First-principles data

formula & symmetry & functional & result \\
\hline
ZrTa$_2$N & P4/nmm & DFT-r2SCAN & 1D u$_{rms}$(Zr) at 0 K 0.033 Å; 1D u$_{rms}$(Ta) at 0 K 0.028 Å; 1D u$_{rms}$(N) at 0 K 0.052 Å \\
strontium feldspar (SrAl$_2$Si$_2$O$_8$) & - & DFT-r2SCAN & 1D u$_{rms}$(Sr) at 0 K 0.046 Å; 1D u$_{rms}$(Al) at 0 K 0.044 Å; 1D u$_{rms}$(Si) at 0 K 0.043 Å; 1D u$_{rms}$(O) at 0 K 0.061 Å \\
AgMn2InTe4 & I-42m & r2SCAN+rVV10 & 1D u$_{rms}$(Ag) at 0 K 0.054 Å; 1D u$_{rms}$(Mn) at 0 K 0.054 Å; 1D u$_{rms}$(In) at 0 K 0.045 Å; 1D u$_{rms}$(Te) at 0 K 0.044 Å \\
TiRhSi & Pnma & DFT-r2SCAN & 1D u$_{rms}$(Ti) at 0 K 0.044 Å; 1D u$_{rms}$(Rh) at 0 K 0.033 Å; 1D u$_{rms}$(Si) at 0 K 0.046 Å \\
InGaO$_3$ & R$\bar{3}$ & DFT-r2SCAN & 1D u$_{rms}$(In) at 0 K 0.032 Å; 1D u$_{rms}$(Ga) at 0 K 0.036 Å; 1D u$_{rms}$(O) at 0 K 0.052 Å \\
Ta$_2$Si (ditantalum silicide) & I4/mcm & DFT-r2SCAN & 1D u$_{rms}$(Ta) at 0 K 0.027 Å; 1D u$_{rms}$(Si) at 0 K 0.041 Å \\
CdBeO$_2$ & I$\bar{4}$2d & DFT-r2SCAN & 1D u$_{rms}$(Cd) at 0 K 0.039 Å; 1D u$_{rms}$(Be) at 0 K 0.058 Å; 1D u$_{rms}$(O) at 0 K 0.053 Å \\
LiCrW2O8 & C2/c & r2SCAN+U & 1D u$_{rms}$(Li) at 0 K 0.095 Å; 1D u$_{rms}$(Cr) at 0 K 0.036 Å; 1D u$_{rms}$(W) at 0 K 0.027 Å; 1D u$_{rms}$(O) at 0 K 0.053 Å \\